{"formula": "amorphous In-Ga-Zn-O (In:Ga:Zn = 2:1:1)", "case": "O atom (bonded to 2 In, 1 Ga and 1 Zn; 3.48 Å from the defect) at an O vacancy with one H 2.6 Å away (charge -1; as H on metal; the missing O was bonded to 3 In; the metals nearest to the vacant site are In at 1.7 Å, In at 1.8 Å, In at 2.3 Å, In at 3.1 Å and Ga at 3.4 Å)", "xc": "HSE06 on r2SCAN geometries", "remark": "such values missed their lab check; a learned potential made the glass; it may ionize in a larger cell; metals trap two of the electrons, and in HSE06 such forms are almost never as stable as charge +1", "oxygen-17 quadrupolar coupling C_Q [MHz]": -2.62}
{"formula": "zinc blende InAs", "case": "point defect Sn_As, +1 charge state with 2 unpaired e⁻", "xc": "PBEsol (partly with r2SCAN force constants) + T-matrix", "remark": "not checked against measurements; the defect's scattering is probably a little low; a charged defect's resonance can depend on the cell's size; leaves out scattering by the defect's spin or reorientation; rough, as its electronic state depends on the k-points; the host's gap nearly or wholly closes in this functional", "f_res,min from the phonon scattering phase shifts, sharp or broad resonance [THz]": 1.2}
{"formula": "C_Si defect near the polar-face SiO2/4H-SiC interface", "case": "1.3 Å from the C-face 4H-SiC (000-1) interface (interface 2) into the amorphous SiO2, bonded to 4 O", "xc": "TASK", "remark": "one site in one model; a metastable level in HSE06; includes a wider rearrangement of the stack; involves a charge that breaks a bond of the interface's own; the same calculation in HSE06 missed its lab check", "-1/-2 CTL referenced to the 4H-SiC VBM [eV]": 2.20}
{"formula": "P-segregated Ir(111)/wz-AlN(000-1) coincidence interface, N-terminated", "case": "one impurity atom per 0.77 nm², near-coincidence match of 4:3 surface cells, in-plane rotation 30°, misfit accommodated by straining AlN 1% and 1%", "xc": "DFT (PBEsol)", "remark": "the same calculation in r2SCAN missed its lab check; an idealized interface, with no sites tried inside the AlN; the fracture surfaces are metastable; includes a transfer of charge that parted faces wouldn't have", "Rice-Wang embrittlement energy per solute atom, signed negative for embrittlers and positive for cohesion enhancers, solute ending up on the AlN fracture surface [eV]": -2.14}